Relaxed structures from a DFT study of N on O's site near the interface of amorphous Al2O3 on amorphous InGa3Zn2O8

They can include metastable forms and reference structures, such as a clean host or a free molecule. Learned potentials proposed many of the starting structures, and made any amorphous part.

A periodic cell (Al52Ga30In10NO157Zn20, charge +4, net moment 1 μB), relaxed in r2SCAN:
270
Lattice="11 0 0 0 11 0 0 0 25.3497" pbc="T T T"
Ga 8.489 3.677 0.052
O 7.939 9.354 0.196
O 0.368 9.936 0.264
In 2.63 3.927 0.354
Zn 7.561 0.303 0.731
Zn 3.677 0.721 0.728
Ga 9.66 9.142 0.878
Ga 5.722 5.175 1.031
O 6.458 6.914 1.018
O 9.056 5.243 1.05
O 5.838 3.211 1.232
O 3.847 5.485 1.178
In 10.981 6.172 1.209
Ga 3.282 7.269 1.15
O 1.486 7.746 1.325
O 9.177 2.616 1.444
Zn 0.139 2.898 1.56
O 0.499 0.992 1.724
O 3.014 2.366 1.705
O 3.361 10.157 1.825
Zn 1.487 9.888 1.908
O 9.024 10.542 2.133
O 9.827 7.784 2.242
O 6.387 0.469 2.293
Zn 8.166 6.545 2.308
O 0.77 4.527 2.377
Ga 6.11 2.208 2.706
O 4.03 7.762 2.812
Zn 8.979 3.801 2.858
Ga 10.33 0.443 3.061
O 5.973 5.394 3.051
O 7.333 7.95 3.413
Ga 2.764 2.037 3.467
Ga 5.687 7.215 3.483
In 7.301 9.979 3.459
O 0.357 9.854 3.583
Ga 3.883 9.964 3.554
Zn 4.503 4.543 3.846
O 4.635 2.534 3.91
O 7.408 2.772 3.92
O 8.95 5.336 3.914
Ga 10.602 8.12 3.875
Ga 1.194 4.869 4.128
O 0.882 6.785 4.063
O 2.817 0.404 4.21
O 10.026 1.813 4.268
Zn 2.74 7.249 4.314
O 5.449 9.835 4.475
O 1.753 3.038 4.612
O 3.039 5.323 4.819
O 8.514 10.738 4.987
Ga 8.273 1.583 5.124
O 3.016 8.966 5.091
Zn 1.554 10.312 5.133
In 7.633 4.65 5.28
O 5.253 7.249 5.335
O 9.964 8.079 5.586
Ga 5.244 2.444 5.683
Zn 10.693 2.871 5.793
O 5.682 4.263 5.78
O 0.413 4.722 5.874
O 6.594 1.299 6.133
Ga 4.716 8.915 6.05
Zn 4.599 5.854 6.341
Zn 10.835 6.49 6.311
O 8.713 2.986 6.372
In 2.3 3.918 6.65
In 8.988 9.578 6.67
O 0.517 10.332 6.709
O 3.824 2.436 6.835
N 7.986 6.208 6.861
O 4.554 10.5 7.09
O 6.978 9.168 7.317
Ga 6.362 10.911 7.433
O 0.812 2.527 7.462
O 9.052 6.009 7.498
O 1.279 7.096 7.462
Zn 1.372 0.681 7.739
O 3.665 5.146 7.828
Ga 0.77 8.797 7.783
O 4.278 8.047 7.868
O 8.595 0.326 8.022
In 7.867 2.405 8.304
O 10.004 8.917 8.439
Ga 4.295 1.845 8.509
O 6.037 1.274 8.726
Zn 2.818 6.869 8.707
Ga 3.78 9.838 8.729
O 6.898 4.269 8.783
O 2.973 0.689 8.902
In 6.087 7.984 9.031
O 1.985 9.387 8.98
Ga 5.141 4.705 9.081
Ga 0.191 2.804 9.243
O 9.438 3.322 9.441
Zn 8.576 5.183 9.495
O 0.085 0.911 9.643
Ga 9.412 10.991 9.717
O 4.337 3.188 9.766
O 1.536 3.968 9.77
O 5.371 9.805 9.774
O 4.924 6.3 9.945
O 7.765 7.165 9.883
Ga 9.456 7.942 9.905
O 10.139 6.286 10.193
Zn 1.722 0.027 10.365
Zn 6.22 0.362 10.636
O 8.098 1.053 10.56
O 2.296 6.92 10.685
Ga 2.898 3.305 10.908
O 9.652 9.519 10.934
In 0.756 5.471 11.127
O 2.907 9.869 11.315
O 2.276 1.706 11.523
In 9.043 2.576 11.667
Ga 4.216 6.438 11.718
Zn 7.631 6.354 11.835
O 10.872 3.58 11.876
Ga 2.147 8.373 11.94
O 3.433 4.683 12.024
O 5.184 1.123 12.079
O 8.119 4.511 12.066
O 5.892 7.083 12.301
Zn 3.603 0.176 12.553
O 10.212 1.109 12.817
Ga 9.754 9.12 12.788
Ga 1.001 1.481 12.878
O 8.363 7.898 12.894
O 0.525 8.298 12.902
O 3.374 7.505 13.04
O 0.645 5.622 13.226
Ga 6.102 1.916 13.424
O 1.889 0.004 13.53
Ga 6.609 8.335 13.511
O 7.96 2.161 13.592
O 5.939 3.737 13.636
Al 0.009 4.046 13.607
Al 7.78 4.117 13.798
Zn 4.069 4.192 13.759
O 6.497 10.128 13.759
O 1.243 2.863 14.034
Al 0.693 7.041 14.212
O 9.688 10.042 14.366
O 9.521 4.051 14.542
Ga 9.395 0.969 14.585
O 7.476 5.631 14.753
Al 3.696 7.512 14.871
O 4.187 5.729 15.024
O 5.493 1.409 15.133
O 5.778 7.64 15.082
O 3.359 9.322 15.089
O 10.302 7.277 15.221
Al 1.982 10.462 15.184
O 2.036 6.792 15.277
Al 6.453 10.895 15.323
O 3.263 3.445 15.49
Al 5.869 5.81 15.624
Al 8.765 6.491 15.704
Al 1.442 2.512 15.829
Al 9.947 8.989 15.813
O 8.068 0.383 15.901
O 10.535 1.911 15.855
Al 2.52 5.136 15.88
O 2.29 0.959 16.032
O 0.833 4.273 16.148
O 8.306 8.232 16.079
O 0.64 9.64 16.065
Al 4.777 2.737 16.174
Al 9.887 3.593 16.378
O 5.844 4.145 16.478
O 5.764 9.828 16.523
Al 6.637 8.242 16.72
Al 4.095 9.386 16.714
O 8.17 2.874 16.929
O 9.06 5.199 16.912
O 4.085 7.662 16.952
O 6.76 6.389 17.166
Al 7.389 4.415 17.343
Al 8.074 1.218 17.481
O 2.69 5.322 17.617
O 2.922 10.176 17.642
O 4.358 1.942 17.651
O 1.598 2.505 17.805
Al 1.155 9.589 17.805
Al 2.735 1.006 17.916
Al 2.98 6.989 18.138
Al 1.281 4.31 18.246
O 10.306 9.078 18.245
O 6.638 0.628 18.343
O 10.368 3.45 18.253
O 1.488 7.918 18.268
O 6.978 8.555 18.445
O 9.451 0.796 18.522
O 0.988 0.18 18.633
Al 0.012 1.792 18.607
O 0.24 5.678 18.785
Al 7.365 6.852 18.913
Al 10.838 7.409 18.942
Al 9.552 4.992 19.029
O 7.621 4.732 19.078
Al 5.205 1.557 19.177
O 9.108 6.819 19.154
Al 6.508 10.066 19.365
Al 9.564 10.236 19.411
O 3.487 0.913 19.672
O 3.662 6.808 19.732
O 4.893 9.312 19.731
O 2.107 4.155 19.974
O 6.008 2.905 20.13
O 6.124 6.435 20.107
O 0.587 1.865 20.316
O 8.055 10.026 20.288
Al 1.151 0.116 20.506
Al 6.265 4.691 20.496
O 5.775 0.438 20.617
Al 3.104 5.45 20.663
Al 5.055 7.793 20.699
O 2.309 9.71 20.655
Al 3.987 10.504 20.705
O 9.823 4.619 20.794
O 0.27 7.486 20.752
O 10.6 10.275 20.813
Al 1.571 2.974 21.193
Al 6.597 1.776 21.447
O 4.492 4.665 21.449
Al 0.166 5.639 21.555
O 1.866 6.317 21.639
Al 1.957 8.204 21.622
O 6.358 8.461 21.781
O 8.308 2.135 21.9
Al 7.741 9.443 21.942
O 7.281 4.778 22.021
O 3.754 8.016 22.013
Al 8.832 3.877 22.055
O 2.917 2.35 22.204
O 1.193 0.347 22.316
O 0.811 4.038 22.342
Al 10.792 10.141 22.617
O 4.102 10.818 22.563
Al 4.281 3.371 22.651
O 9.294 8.97 22.702
O 5.755 2.418 22.847
O 7.222 10.932 22.933
O 10.3 5.98 23.024
Al 2.68 0.772 23.064
O 1.005 8.799 23.085
Al 8.525 1.171 23.427
Al 6.766 5.673 23.483
Al 9.509 7.411 23.553
Al 4.372 7.839 23.628
Al 5.531 10.674 23.654
O 9.421 3.658 23.753
O 5.247 6.376 23.836
O 10.085 0.424 23.857
Al 0.147 4.172 23.951
O 7.838 7.01 23.959
O 4.181 3.466 24.411
O 5.514 9.035 24.363
O 2.257 0.603 24.733
O 7.654 1.86 24.822
Al 5.84 2.594 24.752
O 6.813 4.403 24.77
O 3.002 7.958 24.763
Al 1.188 8.404 24.844
O 5.277 0.839 24.971
O 0.627 2.687 24.976
O 1.112 5.222 25.024
O 10.425 7.73 25.035
Al 0.52 0.816 25.149
Al 6.843 8.042 25.057

A periodic cell (Al52Ga30In10NO157Zn20, charge +4, net moment 1 μB), relaxed in r2SCAN:
270
Lattice="11 0 0 0 11 0 0 0 25.3497" pbc="T T T"
Ga 8.451 3.851 0.121
O 0.33 9.99 0.214
In 2.542 3.914 0.295
O 7.847 9.333 0.283
Zn 7.356 0.295 0.609
Zn 3.694 0.783 0.662
O 6.147 6.984 0.913
Ga 9.63 9.167 0.89
Ga 5.594 5.048 0.971
Ga 3.217 7.251 1.033
O 8.995 5.44 1.097
O 3.762 5.488 1.07
O 5.818 3.129 1.211
In 10.972 6.233 1.209
O 1.464 7.817 1.274
O 9.117 2.762 1.457
Zn 0.057 2.983 1.507
O 0.441 1.082 1.646
O 3.032 2.379 1.665
Zn 1.473 9.987 1.792
O 3.308 10.341 1.874
O 9.038 10.584 2.083
O 6.385 0.475 2.287
O 0.799 4.555 2.311
O 9.904 7.883 2.384
Ga 6.116 2.221 2.749
Zn 8.433 6.474 2.682
Ga 5.788 7.172 2.744
O 4.077 7.831 2.667
O 5.948 5.338 2.916
Ga 10.304 0.533 3.002
Zn 8.927 3.571 3.126
In 7.402 9.97 3.337
Ga 2.924 2.114 3.425
O 7.283 7.9 3.455
Ga 3.91 9.755 3.459
O 0.435 10.039 3.521
Ga 10.947 8.231 3.89
O 4.717 2.534 4.028
O 7.37 2.734 4.001
Ga 1.237 4.887 4.044
O 1.07 6.797 4.007
O 9.083 5.224 4.05
O 9.928 1.893 4.2
Zn 4.888 4.566 4.28
O 3.265 0.527 4.413
Zn 3.029 7.128 4.359
O 5.517 9.929 4.375
O 1.707 2.882 4.549
O 3.068 5.146 4.707
O 2.863 8.982 4.79
O 8.578 10.725 4.925
Zn 1.689 10.464 4.978
Ga 8.1 1.527 5.202
Ga 4.741 1.152 5.467
O 4.811 7.218 5.599
Zn 10.901 2.68 5.679
O 10.445 8.309 5.707
O 0.455 4.68 5.766
In 8.457 4.808 5.902
Ga 5.37 8.901 5.919
O 6.456 1.033 6.157
O 5.479 4.142 6.171
In 2.45 3.898 6.434
Zn 10.982 6.444 6.437
O 8.809 2.743 6.514
In 8.939 9.494 6.575
O 0.773 10.68 6.611
O 3.665 2.08 6.787
N 6.457 4.678 6.778
Zn 3.586 6.899 6.994
O 6.945 9.058 6.96
O 4.613 10.287 7.041
O 9.287 6.011 7.299
O 1.552 7.302 7.305
Zn 1.949 0.907 7.43
O 0.93 2.58 7.426
Ga 0.758 9.018 7.421
Ga 6.454 10.739 7.726
O 3.409 5.152 7.802
O 8.427 0.139 8.082
O 6.485 4.273 8.161
In 7.945 2.325 8.41
O 10.077 9.045 8.361
Ga 4.384 1.869 8.486
O 4.183 7.927 8.659
O 6.099 1.366 8.77
Ga 3.836 9.766 8.751
Ga 4.768 4.757 8.941
O 1.888 9.391 8.875
O 3.191 0.57 8.961
Ga 0.205 2.796 9.134
Zn 9.169 5.43 9.095
Zn 2.187 7.393 9.174
O 9.464 3.481 9.371
O 5.776 9.926 9.55
O 0.034 0.974 9.669
O 4.229 3.182 9.729
Ga 9.456 10.978 9.711
O 1.443 3.947 9.884
O 7.973 7.089 9.899
In 5.992 7.837 9.882
Ga 9.588 8.038 9.855
O 10.581 6.516 10.012
Zn 1.686 10.975 10.2
O 5.082 5.921 10.258
O 8.187 1.208 10.478
Zn 6.314 0.487 10.668
Ga 2.819 3.233 10.932
O 2.291 6.896 10.976
O 9.685 9.553 10.961
O 2.978 9.79 11.184
In 0.708 5.391 11.32
O 2.247 1.584 11.462
In 9.12 2.617 11.754
Ga 4.066 6.329 11.783
Zn 7.769 6.358 11.874
O 5.944 7.419 12.031
O 5.201 1.151 12.059
O 10.895 3.578 12.095
O 8.14 4.523 12.119
O 3.297 4.583 12.118
Ga 2.208 8.474 12.17
Zn 3.594 0.193 12.415
O 10.194 0.986 12.815
Ga 0.98 1.368 12.846
O 8.411 7.926 12.929
Ga 9.791 9.175 12.872
O 0.55 8.329 13.018
O 3.499 7.526 13.115
Ga 6.115 1.898 13.449
O 0.596 5.649 13.361
Ga 6.649 8.408 13.508
O 1.931 10.868 13.458
O 7.965 2.128 13.586
O 5.948 3.727 13.636
Zn 4.068 4.102 13.802
Al 7.795 4.108 13.831
O 6.537 10.196 13.754
Al 0.131 4.033 13.915
O 1.335 2.696 13.997
Al 0.668 7.072 14.345
O 9.694 10.025 14.485
Ga 9.4 0.932 14.629
O 9.48 3.974 14.589
O 7.484 5.65 14.735
Al 3.752 7.511 14.945
O 4.197 5.703 15.018
O 5.778 7.633 15.023
O 5.484 1.411 15.149
O 3.405 9.319 15.125
Al 2.027 10.44 15.166
O 2.076 6.822 15.31
Al 6.45 10.903 15.348
O 10.304 7.281 15.377
O 3.273 3.427 15.515
Al 5.881 5.791 15.608
Al 1.482 2.487 15.804
O 0.813 4.278 15.777
Al 2.508 5.13 15.847
Al 8.732 6.513 15.765
O 8.049 0.399 15.928
O 10.541 1.898 15.875
O 2.314 0.937 16.02
Al 9.961 8.995 16.007
O 0.705 9.625 16.046
O 8.268 8.253 16.084
Al 4.779 2.727 16.207
Al 9.81 3.551 16.394
O 5.845 4.138 16.474
O 5.763 9.809 16.514
Al 6.622 8.234 16.733
Al 4.105 9.38 16.77
O 9.021 5.173 16.917
O 8.131 2.862 16.97
O 4.096 7.641 16.968
O 6.748 6.39 17.143
Al 7.364 4.41 17.375
Al 8.029 1.212 17.511
O 2.623 5.295 17.584
O 4.347 1.949 17.682
O 1.602 2.571 17.742
O 2.941 10.193 17.673
Al 1.191 9.607 17.786
Al 2.73 1.019 17.92
Al 2.94 6.961 18.138
O 10.266 9.117 18.106
O 10.381 3.47 18.21
O 1.475 7.936 18.247
O 6.593 0.613 18.338
Al 1.318 4.314 18.397
O 9.437 0.819 18.502
O 6.935 8.543 18.458
O 0.98 0.218 18.573
Al 10.997 1.806 18.553
O 0.238 5.687 18.719
Al 7.349 6.848 18.925
Al 9.552 5.04 19
Al 10.847 7.419 18.992
O 7.596 4.766 19.09
O 9.094 6.85 19.064
Al 5.183 1.548 19.214
Al 6.473 10.06 19.383
Al 9.554 10.249 19.358
O 3.452 0.92 19.691
O 3.611 6.781 19.735
O 4.83 9.331 19.657
O 2.119 4.184 20.037
O 6.018 2.901 20.127
O 6.092 6.447 20.108
O 8.055 10.054 20.237
O 0.597 1.908 20.25
Al 1.129 0.151 20.467
Al 6.239 4.698 20.511
O 5.774 0.435 20.624
Al 5.019 7.821 20.647
O 2.225 9.71 20.602
O 0.248 7.502 20.718
Al 3.898 10.455 20.687
O 9.812 4.73 20.767
Al 3.096 5.487 20.794
O 10.565 10.343 20.765
Al 1.51 2.999 21.228
Al 6.623 1.778 21.445
O 4.524 4.652 21.453
Al 0.203 5.794 21.532
Al 1.841 8.127 21.537
O 6.338 8.56 21.679
O 8.327 2.211 21.899
O 1.954 6.261 21.86
O 3.722 8.126 21.922
Al 7.739 9.502 21.894
O 7.275 4.807 22.021
Al 8.864 3.963 22.05
O 2.878 2.406 22.227
O 1.165 0.395 22.273
O 0.668 4.03 22.318
O 4.053 10.858 22.523
Al 10.767 10.174 22.566
Al 4.279 3.377 22.658
O 9.252 9.027 22.708
O 5.748 2.411 22.841
O 7.225 -0.001 22.886
Al 2.643 0.809 23.034
O 10.29 6.032 23.03
O 0.946 8.83 23.044
Al 8.531 1.255 23.422
Al 6.725 5.706 23.451
Al 9.473 7.459 23.542
Al 4.307 7.879 23.536
Al 5.513 10.696 23.547
O 5.2 6.421 23.704
O 10.08 0.49 23.822
O 9.349 3.775 23.808
Al 0.08 4.311 23.919
O 7.795 7.041 23.953
O 5.483 9.066 24.26
O 4.184 3.454 24.425
O 2.232 0.66 24.708
Al 5.853 2.569 24.735
O 2.962 8.02 24.696
O 7.642 1.904 24.812
O 6.752 4.476 24.799
Al 1.141 8.456 24.787
O 5.317 0.794 24.942
O 0.614 2.779 24.936
O 1.075 5.309 25.009
Al 6.767 8.073 25
Al 0.483 0.889 25.097
O 10.358 7.788 25.053

A periodic cell (Al52Ga30In10NO157Zn20, charge +2, net moment 1 μB), relaxed in r2SCAN:
270
Lattice="11 0 0 0 11 0 0 0 25.3497" pbc="T T T"
Ga 8.407 3.844 0.159
O 7.88 9.399 0.232
O 0.296 9.937 0.221
In 2.564 3.964 0.383
Zn 7.599 0.39 0.673
Zn 3.636 0.753 0.676
O 6.018 7.125 0.945
Ga 9.621 9.112 0.867
Ga 5.601 5.162 0.972
O 8.943 5.415 1.111
O 3.753 5.542 1.096
Ga 3.228 7.335 1.079
O 5.806 3.202 1.211
In 10.931 6.184 1.154
O 1.418 7.764 1.209
O 9.106 2.74 1.486
Zn 0.06 2.9 1.628
O 0.452 0.995 1.716
O 3.02 2.379 1.669
O 3.329 10.161 1.716
Zn 1.463 9.908 1.832
O 9.062 10.57 2.076
O 6.418 0.505 2.197
O 0.798 4.547 2.308
O 9.868 7.811 2.287
Ga 6.075 2.212 2.703
Zn 8.35 6.437 2.688
O 3.98 7.835 2.742
O 6.001 5.424 2.878
Ga 5.717 7.278 2.876
Ga 10.329 0.429 3.098
Zn 8.87 3.567 3.151
In 7.394 10.017 3.345
Ga 2.83 2.111 3.444
O 7.316 7.955 3.363
Ga 3.877 9.938 3.436
O 0.423 9.898 3.552
O 1.111 6.856 3.936
Ga 10.806 8.125 3.861
O 4.657 2.612 3.961
O 7.313 2.655 4.017
O 2.92 0.455 4.128
Zn 4.785 4.738 4.133
Ga 1.247 4.957 4.055
O 8.999 5.206 4.085
O 9.979 1.905 4.178
O 5.522 10.003 4.255
Zn 2.998 7.219 4.543
O 1.712 3.008 4.566
O 3.051 5.243 4.763
O 8.665 10.739 4.887
O 3.151 9.058 5.017
Zn 1.678 10.315 5.046
Ga 8.249 1.537 5.189
O 5.073 7.252 5.3
O 10.122 8.102 5.555
Ga 5.261 2.219 5.688
Zn 10.899 2.809 5.673
O 0.452 4.762 5.786
Ga 5.143 9.05 5.799
O 5.478 4.114 5.942
In 8.284 4.877 5.944
O 6.636 1.185 6.268
O 8.881 2.823 6.47
In 2.43 4.04 6.51
Zn 10.818 6.46 6.504
In 8.919 9.441 6.564
O 0.781 10.522 6.69
O 3.748 2.229 6.828
O 6.885 9.113 6.821
N 6.291 4.873 6.854
Zn 4.907 6.478 6.991
O 4.618 10.299 7.125
Zn 1.973 0.88 7.317
O 1.379 7.242 7.303
O 0.968 2.559 7.394
O 9.167 5.977 7.399
Ga 0.834 8.947 7.661
Ga 6.433 10.699 7.717
O 3.535 5.254 7.88
O 8.432 0.089 8.085
O 6.368 4.098 8.086
In 7.936 2.26 8.322
O 10.074 9.005 8.396
Ga 4.353 1.769 8.537
O 4.435 7.782 8.49
Ga 3.894 9.649 8.744
O 6.082 1.295 8.813
Zn 2.564 6.968 8.817
O 3.112 0.514 8.9
O 2.062 9.201 8.995
Ga 0.225 2.7 9.111
Ga 4.815 4.628 9.071
Zn 9.186 5.316 9.16
O 9.472 3.365 9.397
O 5.724 9.868 9.616
O 0.062 0.885 9.668
Ga 9.452 10.924 9.72
O 4.236 3.071 9.815
O 1.469 3.882 9.846
In 6.033 7.802 9.943
Ga 9.599 7.972 9.872
O 7.976 7.048 9.951
O 10.523 6.424 10.101
Zn 1.728 10.897 10.2
O 5.17 5.827 10.344
O 8.185 1.12 10.522
Zn 6.316 0.439 10.695
O 2.397 6.829 10.812
Ga 2.793 3.166 10.957
O 9.701 9.495 10.983
O 3.028 9.777 11.248
In 0.794 5.36 11.286
O 2.235 1.526 11.478
In 9.123 2.603 11.701
Ga 4.072 6.272 11.784
Zn 7.797 6.333 11.889
Ga 2.21 8.368 12.015
O 5.196 1.119 12.097
O 10.908 3.568 12.084
O 3.26 4.537 12.129
O 8.136 4.489 12.124
O 5.948 7.401 12.081
Zn 3.591 0.16 12.478
O 10.184 0.998 12.827
Ga 0.968 1.356 12.849
Ga 9.814 9.133 12.862
O 8.429 7.883 12.984
O 0.583 8.295 12.965
O 3.44 7.453 13.095
O 0.66 5.629 13.344
Ga 6.123 1.886 13.454
Ga 6.669 8.397 13.518
O 1.912 10.887 13.497
O 7.971 2.132 13.613
O 5.941 3.714 13.653
Zn 4.06 4.082 13.801
Al 7.801 4.083 13.83
O 6.56 10.183 13.777
Al 0.142 4.027 13.883
O 1.338 2.691 14
Al 0.706 7.064 14.307
O 9.706 10.01 14.471
Ga 9.403 0.925 14.615
O 9.499 4.003 14.587
O 7.48 5.63 14.741
Al 3.743 7.504 14.919
O 4.193 5.697 15.018
O 5.774 7.627 15.03
O 3.413 9.311 15.125
O 5.497 1.404 15.168
Al 2.034 10.44 15.175
O 2.077 6.826 15.332
O 10.326 7.28 15.331
Al 6.463 10.899 15.36
O 3.276 3.422 15.524
Al 5.875 5.792 15.608
Al 8.76 6.502 15.716
Al 1.488 2.489 15.801
O 0.823 4.277 15.789
O 8.066 0.39 15.936
O 10.542 1.899 15.875
Al 2.513 5.13 15.854
O 2.321 0.94 16.035
Al 9.973 8.987 15.981
O 8.284 8.227 16.086
O 0.709 9.63 16.051
Al 4.787 2.727 16.207
Al 9.823 3.562 16.378
O 5.841 4.141 16.479
O 5.771 9.802 16.519
Al 6.631 8.224 16.733
Al 4.111 9.369 16.77
O 9.02 5.188 16.911
O 8.135 2.879 16.965
O 4.1 7.638 16.986
O 6.726 6.39 17.152
Al 7.358 4.429 17.37
Al 8.037 1.227 17.504
O 2.64 5.29 17.595
O 4.356 1.966 17.69
O 1.612 2.579 17.749
O 2.954 10.202 17.671
Al 1.2 9.621 17.784
Al 2.742 1.031 17.922
Al 2.933 6.964 18.141
O 10.267 9.127 18.102
O 10.394 3.48 18.182
O 1.482 7.956 18.236
O 6.596 0.632 18.327
Al 1.293 4.332 18.374
O 9.443 0.83 18.495
Al 0.001 1.817 18.538
O 6.934 8.553 18.459
O 0.985 0.227 18.57
O 0.219 5.726 18.599
Al 9.553 5.064 18.946
Al 7.34 6.853 18.928
Al 10.842 7.437 18.959
O 7.588 4.799 19.083
O 9.087 6.872 19.066
Al 5.197 1.577 19.226
Al 6.469 10.081 19.376
Al 9.549 10.258 19.35
O 3.456 0.947 19.691
O 4.825 9.36 19.66
O 3.56 6.808 19.762
O 6.022 2.936 20.131
O 2.032 4.239 20.061
O 6.061 6.468 20.099
O 0.585 1.915 20.238
O 8.049 10.087 20.227
Al 1.116 0.163 20.465
Al 6.237 4.724 20.527
O 5.79 0.478 20.621
O 2.221 9.735 20.598
O 9.875 4.7 20.666
O 0.273 7.503 20.677
Al 5.005 7.847 20.654
Al 3.893 10.488 20.687
Al 3.05 5.515 20.824
O 10.557 10.347 20.758
Al 1.45 3.023 21.235
O 4.486 4.668 21.441
Al 6.648 1.831 21.47
Al 0.151 5.818 21.521
Al 1.83 8.146 21.529
O 6.333 8.595 21.662
O 8.334 2.347 21.924
O 1.898 6.26 21.917
O 3.7 8.147 21.922
Al 7.706 9.578 21.895
O 7.276 4.897 22.029
Al 8.949 4.2 22.112
O 2.823 2.444 22.246
O 1.136 0.418 22.266
O 0.568 4.004 22.358
O 4.038 10.901 22.505
Al 10.739 10.195 22.568
Al 4.241 3.411 22.666
O 9.212 9.075 22.698
O 5.725 2.474 22.84
O 9.911 6.019 22.774
O 7.207 0.099 22.86
Al 2.614 0.822 23.04
O 0.924 8.843 23.022
Al 8.55 1.377 23.419
Al 6.68 5.768 23.462
Al 9.362 7.481 23.495
Al 4.289 7.921 23.542
Al 5.492 10.78 23.56
O 5.13 6.432 23.669
O 10.055 0.509 23.841
O 9.367 3.736 23.879
Al 0.125 4.001 24.018
O 7.707 7.116 24.002
O 5.465 9.13 24.234
O 4.141 3.508 24.426
O 2.198 0.577 24.698
O 2.949 8.039 24.693
O 7.612 1.955 24.822
Al 5.796 2.613 24.752
O 6.732 4.543 24.806
Al 1.125 8.428 24.764
O 5.219 0.881 24.911
O 0.621 2.636 25.035
O 1.004 5.202 24.96
O 10.347 7.727 24.956
Al 6.725 8.174 25.055
Al 0.473 0.795 25.163
